We ran PET-OMat-S (machine-learned potential) on Ba2Cd6BiSb (space group Amm2) and found that its formation energy is -0.42 eV/atom.
We ran hybrid DFT (HSE06) on InZr6Si (space group Pm-3) and found that its formation energy is -0.27 eV/atom.
We ran PET-MAD-S 1.6 (machine-learned potential) on Mg4PbSeTe4 (space group I4/mmm) and found that its formation energy is -0.93 eV/atom.
We ran DFT (LDA) on Ba2CaB2O6 (space group C2/m) (remark: doubtful: it includes the strain energy of another functional's geometry) and found that its formation energy is -3.23 eV/atom.
We ran DFT (r2SCAN) on SnGe4S2Te3 (space group Cm) and found that its formation energy is -0.12 eV/atom.
We ran DFT (LDA) on Pt7Sb (space group Fm-3m) and found that its formation energy is -0.10 eV/atom.
We ran DFT (LDA) on SnHgCuNaSe4 (space group I-4) (remark: doubtful: it includes the strain energy of another functional's geometry) and found that its formation energy is -0.37 eV/atom.
When ordered Mg0.25Cd0.75S (space group P-43m) is calculated with DFT (PBEsol), the formation energy is -0.82 eV/atom.
We ran DFT (r2SCAN) on Al4NiPt2Ru (space group Cmmm) and found that its formation energy is -0.89 eV/atom.
When Cu2MgSiSeTe3 (space group Cm) is calculated with mBEEF (remark: doubtful: it includes the strain energy of another functional's geometry), the formation energy is -0.40 eV/atom.
We ran SevenNet-l3i5 (machine-learned potential) on Mg3Nb2 (space group R-3m) and found that its formation energy is 0.18 eV/atom.
When Ta3Nb3Pt2 (space group R32) is calculated with DFT (r2SCAN), the formation energy is -0.46 eV/atom.
We ran DFT (LDA) on In5PdSc (space group P4/mmm) and found that its formation energy is -0.41 eV/atom.
When Pt3WMo2Nb6 (space group Immm) is calculated with DFT (PBEsol), the formation energy is -0.20 eV/atom.
We ran DFT (LDA) on CuMo3 (space group Immm) and found that its formation energy is 0.26 eV/atom.
When Ag5Sn (space group R32) is calculated with DFT (LDA) (remark: doubtful: it includes the strain energy of another functional's geometry), the formation energy is 0.00 eV/atom.
We ran DFT (r2SCAN) on CdAl4O7 (space group C2/c) and found that its formation energy is -2.95 eV/atom.
We ran hybrid DFT (HSE06) on Zn3HgSeTe3 (space group R3m) and found that its formation energy is -0.55 eV/atom.
When Tl2LiAgThO4 (space group Cm) is calculated with MACE-MPA-0 (machine-learned potential), the formation energy is -1.86 eV/atom.
We ran MS-PBEl on PtRhHf (space group Imm2) and found that its formation energy is -0.81 eV/atom.
When Ga2ZnSc (space group R-3m) is calculated with PET-MAD-S 1.6 (machine-learned potential), the formation energy is -0.40 eV/atom.
When Cs2NaLuI6 (space group Fm-3m) is calculated with LAK (remark: doubtful: it includes the strain energy of another functional's geometry), the formation energy is -1.79 eV/atom.
When AgLiAl2Se4 (space group I-4) is calculated with DFT (r2SCAN), the formation energy is -1.01 eV/atom.
When Li4NaNBr2 (space group R-3m) is calculated with r2SCAN+D4 (remark: doubtful: it includes the strain energy of another functional's geometry), the formation energy is -1.17 eV/atom.
We ran DFT (PBEsol) on Cu3Na2KP2 (space group R-3m) and found that its formation energy is -0.33 eV/atom.
When SnZnLi2Se2Te2 (space group C2) is calculated with hybrid DFT (HSE06), the formation energy is -0.79 eV/atom.
We ran PET-OMAD-S (machine-learned potential) on Zn3ScY2 (space group P4/mmm) and found that its formation energy is -0.37 eV/atom.
We ran PET-MAD-S 1.6 (machine-learned potential) on Ti3W5 (space group P-4m2) and found that its formation energy is 0.03 eV/atom.
When InCuNiTi (space group F-43m) is calculated with RPA@r2SCAN, the formation energy is -0.30 eV/atom.
We ran DFT (LDA) on Mn3Ti5Ge4 (space group C2/m) (remark: doubtful: it includes the strain energy of another functional's geometry) and found that its formation energy is -0.55 eV/atom.
We ran rVV10 on Pt2NbSSe5 (space group P3m1) and found that its formation energy is -0.49 eV/atom.
We ran DFT (PBEsol) on IrNbTaTi (space group F-43m) and found that its formation energy is -0.49 eV/atom.